{"compound": "tetragonal TiCo4Ag3", "space_group": "I4/mmm, tetragonal", "method": "DFT (PBEsol)", "remark": "doubtful", "N(E) within ~0.2 eV of E_F [states/eV per atom]": 1.175, "DOS spin polarization near E_F [%]": -67.27, "Hill-averaged shear modulus G_H [GPa]": 65.03, "Young's modulus E in the Hill approximation [GPa]": 172.4, "elastic stiffness constant C11 [GPa]": 228.3, "elastic stiffness constant C12 [GPa]": 154.9}
{"compound": "orthorhombic ordered Ti0.75Zr0.25", "space_group": "Cmmm, orthorhombic", "system": "in the Sc3Zr lattice", "method": "HSE06 hybrid DFT", "N(E) within ~0.2 eV of E_F [states/eV per atom]": 0.680, "DOS spin polarization near E_F [%]": -15.06, "maximum local spin moment [μB]": 1.706}
{"compound": "Mg2ScSn", "space_group": "P4/mmm", "system": "at 4 GPa", "method": "DFT-LDA", "N(E) within ~0.2 eV of E_F [states/eV per atom]": 0.354, "average band velocity magnitude at E_F [10⁵ m/s]": 6.542}
{"compound": "BaMnSi", "space_group": "P4/nmm", "method": "r²SCAN+D3(BJ)+SOC", "N(E) within ~0.2 eV of E_F [states/eV per atom]": 0.710, "maximum local spin moment [μB]": 3.752, "maximum absolute site-resolved orbital moment m_orb [μB]": 0.005}
{"compound": "cubic CrCo3", "space_group": "Pm-3m, cubic", "method": "rSCAN", "N(E) within ~0.2 eV of E_F [states/eV per atom]": 1.392, "average band velocity magnitude at E_F [10⁵ m/s]": 2.154}
{"compound": "tetragonal TaTiZnGa", "space_group": "I-4m2, tetragonal", "system": "in the ZrTiZnGa lattice", "method": "rev-vdW-DF2", "N(E) within ~0.2 eV of E_F [states/eV per atom]": 0.625, "average band velocity magnitude at E_F [10⁵ m/s]": 4.014}
{"compound": "monoclinic strontium superoxide (SrO4)", "space_group": "P2/m, monoclinic", "method": "DFT (PBEsol)", "N(E) within ~0.2 eV of E_F [states/eV per atom]": 1.216}
{"compound": "monoclinic BaNi2As2", "space_group": "C2/m, monoclinic", "method": "rSCAN", "N(E) within ~0.2 eV of E_F [states/eV per atom]": 0.614}
{"compound": "Au6BSn2", "space_group": "Fm-3m", "method": "DFT-LDA", "N(E) within ~0.2 eV of E_F [states/eV per atom]": 0.315}
{"compound": "orthorhombic VWMoSi6", "space_group": "Fmm2, orthorhombic", "method": "r²SCAN+SOC", "N(E) within ~0.2 eV of E_F [states/eV per atom]": 0.312}
{"compound": "orthorhombic Gd2MnNi2", "space_group": "Immm, orthorhombic", "method": "PBEsol+SOC", "N(E) within ~0.2 eV of E_F [states/eV per atom]": 0.987, "maximum local spin moment [μB]": 6.918, "maximum absolute site-resolved orbital moment m_orb [μB]": 0.019}
{"compound": "Sc2Co3Ga", "space_group": "R-3m", "system": "-1% uniaxial strain along [1-100]", "method": "TASK", "N(E) within ~0.2 eV of E_F [states/eV per atom]": 1.141}
{"compound": "hexagonal YRh3Al2", "space_group": "P6/mmm, hexagonal", "method": "r²SCAN+SOC", "N(E) within ~0.2 eV of E_F [states/eV per atom]": 0.507}
{"compound": "orthorhombic V5Ga", "space_group": "Cmmm, orthorhombic", "method": "r²SCAN+rVV10", "N(E) within ~0.2 eV of E_F [states/eV per atom]": 0.958}
{"compound": "tetragonal CuAl4", "space_group": "I4/mmm, tetragonal", "method": "DFT-LDA", "N(E) within ~0.2 eV of E_F [states/eV per atom]": 0.346}
{"compound": "tetragonal Pt2NiGa", "space_group": "P4/mmm, tetragonal", "system": "+6.75% shear deformation between [001] and [100]", "method": "r2SCAN meta-GGA", "N(E) within ~0.2 eV of E_F [states/eV per atom]": 0.470, "average band velocity magnitude at E_F [10⁵ m/s]": 3.662, "DOS spin polarization near E_F [%]": -51.53, "maximum local spin moment [μB]": 0.712, "strain energy [meV per atom]": 19.88, "tangential stress [GPa]": 6.883}
{"compound": "hexagonal Y3Sc3RhSi2", "space_group": "P-62m, hexagonal", "method": "WC", "N(E) within ~0.2 eV of E_F [states/eV per atom]": 1.142}
{"compound": "corundum-type V2O3", "space_group": "R-3c", "system": "-3.6% biaxial strain in the (10-10) plane, other dimensions held", "method": "DFT (PBEsol)", "N(E) within ~0.2 eV of E_F [states/eV per atom]": 0.418, "DOS spin polarization near E_F [%]": 22.48, "maximum local spin moment [μB]": 0.776, "experimental value": "unstrained V2O3 (R-3c): ordered moment = 1.2 μB (for V)"}
{"compound": "hexagonal ordered Mg0.5Zn1.5Ag", "space_group": "P6/mmm, hexagonal", "method": "DFT (PBEsol)", "N(E) within ~0.2 eV of E_F [states/eV per atom]": 0.295, "Hill-averaged shear modulus G_H [GPa]": 42.22, "Young's modulus E in the Hill approximation [GPa]": 109.5, "elastic stiffness constant C11 [GPa]": 143.0, "elastic stiffness constant C12 [GPa]": 56.83, "elastic stiffness constant C13 [GPa]": 58.00}
{"compound": "orthorhombic VGa", "space_group": "Cmcm, orthorhombic", "method": "DFT (PBEsol)", "N(E) within ~0.2 eV of E_F [states/eV per atom]": 0.562, "average band velocity magnitude at E_F [10⁵ m/s]": 3.009}
{"compound": "rhombohedral InGa2B2Bi5", "space_group": "R3m, rhombohedral", "method": "DFT (PBEsol)", "N(E) within ~0.2 eV of E_F [states/eV per atom]": 0.191, "Hill-averaged shear modulus G_H [GPa]": 20.88, "Young's modulus E in the Hill approximation [GPa]": 54.84, "elastic stiffness constant C11 [GPa]": 73.55, "elastic stiffness constant C12 [GPa]": 34.38, "elastic stiffness constant C13 [GPa]": 32.58}
{"compound": "rhombohedral InGeTe2", "space_group": "R-3m, rhombohedral", "system": "+1% [1-100] uniaxial strain, lateral dimensions fixed", "method": "r2SCAN meta-GGA", "N(E) within ~0.2 eV of E_F [states/eV per atom]": 0.396, "average band velocity magnitude at E_F [10⁵ m/s]": 7.575, "strain energy [meV per atom]": 0.720, "uniaxial stress (tension positive) [GPa]": 0.759}
{"compound": "orthorhombic VSiC2", "space_group": "Pmn2_1, orthorhombic", "method": "DFT (PBEsol)", "N(E) within ~0.2 eV of E_F [states/eV per atom]": 0.665, "Hill-averaged shear modulus G_H [GPa]": 75.05, "Young's modulus E in the Hill approximation [GPa]": 201.3, "Voigt-Reuss-Hill Poisson ratio ν_VRH": 0.341, "longitudinal wave speed c_L in a polycrystal [km/s]": 8.867, "shear sound speed (polycrystalline) [km/s]": 4.353}
{"compound": "TiCr2", "space_group": "Fd-3m", "system": "+1% uniaxial strain along [111], other dimensions held", "method": "EV93", "N(E) within ~0.2 eV of E_F [states/eV per atom]": 0.525}
{"compound": "HfIr7", "space_group": "Fm-3m", "method": "r2SCAN meta-GGA", "N(E) within ~0.2 eV of E_F [states/eV per atom]": 0.686}
{"compound": "CsCl-type PdLi", "space_group": "Pm-3m, cubic", "method": "TM", "N(E) within ~0.2 eV of E_F [states/eV per atom]": 0.363, "average band velocity magnitude at E_F [10⁵ m/s]": 7.113}
{"compound": "VMo2", "space_group": "I4/mmm", "method": "r2SCAN meta-GGA", "N(E) within ~0.2 eV of E_F [states/eV per atom]": 0.484, "average band velocity magnitude at E_F [10⁵ m/s]": 7.106, "Hill-averaged shear modulus G_H [GPa]": 102.2, "Young's modulus E in the Hill approximation [GPa]": 269.8, "elastic stiffness constant C11 [GPa]": 449.6, "elastic stiffness constant C12 [GPa]": 144.8}
{"compound": "Hf2AlSi2", "space_group": "Immm", "system": "+0.8% biaxial strain in the (010) plane", "method": "DFT (PBEsol)", "N(E) within ~0.2 eV of E_F [states/eV per atom]": 0.408, "strain energy [meV per atom]": 1.695, "mean biaxial stress (tension positive) [GPa]": 2.044}
{"compound": "TiV", "space_group": "P21/m", "method": "r2SCAN meta-GGA", "N(E) within ~0.2 eV of E_F [states/eV per atom]": 1.545, "average band velocity magnitude at E_F [10⁵ m/s]": 2.144, "direction-averaged Drude plasma frequency [eV]": 4.327, "orientationally averaged ρλ figure of merit [10⁻¹⁶ Ω m²]": 7.354}
{"compound": "tetragonal La3Zn", "space_group": "P4/mmm, tetragonal", "method": "DFT-LDA", "N(E) within ~0.2 eV of E_F [states/eV per atom]": 1.295, "average band velocity magnitude at E_F [10⁵ m/s]": 3.283}
{"compound": "HfTaAl", "space_group": "Ima2", "method": "DFT (PBEsol)", "N(E) within ~0.2 eV of E_F [states/eV per atom]": 0.487, "Hill-averaged shear modulus G_H [GPa]": 76.64, "Young's modulus E in the Hill approximation [GPa]": 196.5, "direction-averaged Drude plasma frequency [eV]": 2.932, "orientationally averaged ρλ figure of merit [10⁻¹⁶ Ω m²]": 22.40, "Voigt-Reuss-Hill Poisson ratio ν_VRH": 0.282}
{"compound": "tetragonal Ti2Al3", "space_group": "P4/m, tetragonal", "method": "DFT-LDA", "N(E) within ~0.2 eV of E_F [states/eV per atom]": 0.607}